{"formula": "GaCd2AgTe4", "sg": "No. 121", "xc": "MACE-MPA-0 (machine-learned potential)", "compression modulus [GPa]": 34}
{"formula": "Hf7AlC2N2", "sg": "Pmm2", "case": "+1.5% biaxial strain in the (001) plane", "xc": "r2SCAN-L", "calculated E_gap [eV]": 0.00}
{"formula": "V2MgP2O10", "sg": "No. 12", "case": "uniaxial [010] strain of +2%", "xc": "DFT-HSE06", "d_max from V to its first coordination shell [angstrom]": 1.594, "mean transverse normal strain [%]": -0.351}
{"formula": "WRuO4", "sg": "No. 109", "xc": "DFT-r2SCAN", "formation enthalpy [eV/atom]": -1.79}
{"formula": "CdSnO3", "sg": "R32", "lab value": "CdSnO3 (perovskite structure, Pnma): longitudinal speed of sound = 6.33 km/s (polycrystal), transverse speed of sound = 3.38 km/s (polycrystal)", "xc": "PBEsol+D3(BJ)", "elastic stiffness constant C33 [GPa]": 194.0, "elastic stiffness constant C44 [GPa]": 50.57, "Poisson's ratio (Hill)": 0.352, "speed of sound (longitudinal, polycrystalline) [km/s]": 5.570, "polycrystalline transverse sound velocity [km/s]": 2.663, "θD from elastic constants [K]": 380.1}
{"formula": "Mn3Zr2Hf", "sg": "No. 164", "case": "in the ferromagnetic phase", "xc": "DFT-r2SCAN", "spin polarization near the Fermi level [%]": -51.14, "maximum atom-resolved spin moment [μB]": 3.487}
{"formula": "MoTaAsP", "sg": "No. 44", "case": "uniaxial [100] strain of +0.75%", "xc": "DFT-r2SCAN", "near-Fermi-level density of states (DOS, window half-width ≈ 0.2 eV) [states/eV per atom]": 0.357, "avg. Fermi velocity vF [10⁵ m/s]": 5.065, "strain energy per atom [meV atom⁻¹]": 0.790, "uniaxial stress (tension positive) [GPa]": 2.151}
{"formula": "AlIn3ScN5", "sg": "No. 44", "case": "(001) plane strained biaxially by +1%", "xc": "GAM", "mean atomic volume [Å³/atom]": 14.9}